Computed values

r²SCAN predicts that Sr<sub>2</sub>Th<sub>4</sub>H<sub>13</sub> [P3m1, #156] has a ΔE<sub>f</sub> of -0.60 eV/atom.

r²SCAN gives AuMoN [P-3, #147] a ΔE<sub>f</sub> of -0.33 eV/atom.

r²SCAN predicts that Mg2IrO4 [Pna21] has a ΔE<sub>f</sub> of -2.04 eV/atom.

r²SCAN+U predicts that Fe<sub>2</sub>OsO<sub>6</sub> [Pbcn, #60] has a ΔE<sub>f</sub> of -1.47 eV/atom.